crystal  symmetry  theory  result
Ba3 Ga3 Si2  Cmcm  r²SCAN  plasma energy 2.16 eV; rms Fermi velocity ⟨v_F²⟩^(1/2) 4.30 ×10⁵ m/s; ρλ 47.6 ×10⁻¹⁶ Ω m²; minimum plasma frequency 1.24 eV; ω_p,max 3.16 eV; ρλ product along the best axis 23.8 ×10⁻¹⁶ Ω m²
Sr2MnGaO5  Fmmm  r2SCAN+U  electron effective mass m_e* along the b direction 0.39 m_e; electron mass parallel to the a-axis 0.39 m_e
Al1 Cr2 V3  P4/mmm  r²SCAN  resistivity × MFP, worst axis 163 ×10⁻¹⁶ Ω m²
Ca1 Pb2 S4 Sn1  P2/m  r2SCAN+rVV10  formation energy from the elements -1.05 eV atom⁻¹
Ba2 Li1 Si3  Fddd  r2SCAN shifted to the HSE06 gap  index of refraction for a-polarized light (589 nm) 3.48; n (E ∥ b, λ = 589 nm) 3.23; refractive index along the c axis at 589 nm 3.54
Mg1 Ni1 O6 Pt2  Cmmm  r2SCAN+U shifted to the HSE06 gap  long-wavelength index of refraction 2.58; high-frequency dielectric constant ε_∞ 6.66; 589 nm refractive index 2.76; long-wavelength birefringence 0.126; birefringence Δn at 589 nm 0.180; V-number 11
Au1 Ca4 Rh1  C2/c  r²SCAN  density of states at the Fermi energy including spin-orbit interaction 0.51 per eV per atom
C12H12N2O5SZn  P-1  r2SCAN+rVV10  conduction-band density-of-states effective mass 11 m_e; conduction-band effective DOS at 300 K 8.5e+20 cm⁻³; spacing of the two lowest CBs 0.07 eV; density of states effective mass of holes 17 m_e; valence-band effective DOS at 300 K 1.7e+21 cm⁻³; energy separation ΔE to the next valence band 0.42 eV
BaNi12P6  R-3m  r²SCAN  interband ε_2 at 3 eV 10; interband ε_2 at 5 eV 6.3
Na3 Pa1 Se6 Sr2  C2/m  r2SCAN+SOC  r²SCAN energy gap with spin-orbit interaction 1.77 eV
Ag1 Cu4 Sc1  F-43m  r²SCAN  calculated electronic band gap 0.00 eV
C10H22MgN4O16P4  P-1  HSE06  calculated minimum direct band gap 5.82 eV; calculated SOC-corrected band gap 5.77 eV